DFT results

HSE06 on r2SCAN geometries predicts that an O atom (bonded to 2 In, 1 Ga and 1 Zn; 3.01 Å from the defect) at interstitial H (charge -1; as H on metal; nearest metals Zn at 1.6 Å, Ga at 1.7 Å, Zn at 3.0 Å, Zn at 3.2 Å and Ga at 3.3 Å) in amorphous InGaZnO$_4$ (remark: such values missed their lab check; a learned potential made the glass; usually not the lowest form at this charge) has a quadrupole coupling C_Q of ¹⁷O of -3.20 MHz. r2SCAN gives an O atom (bonded to 2 In and 1 Ga; 1.71 Å from the defect) at interstitial H (charge +1; as a hydroxyl; nearest metals In at 2.3 Å, Ga at 2.6 Å, In at 2.6 Å, In at 2.7 Å and Ga at 2.9 Å) in a-InGaZnO (In:Ga:Zn = 2:2:1) (remark: such values missed their lab check; a learned potential made the glass; the sign means little, as η is near 1) a quadrupole coupling C_Q of ¹⁷O of 4.56 MHz and a field-gradient asymmetry η of 0.99. r2SCAN predicts that an O atom (bonded to 2 In, 1 Ga and 1 Zn at 1.88 to 2.23 Å) in a-InGaZnO (In:Ga:Zn = 3:1:2) (non-defective cell, melt-quench realization 2) (remark: such values missed their lab check; a learned potential made the glass) has a quadrupole coupling C_Q of ¹⁷O of 3.11 MHz and a field-gradient asymmetry η of 0.47.